Ca4CdO5 (C2/m) by DFT (r2SCAN) → electronic permittivity by r2SCAN 3.81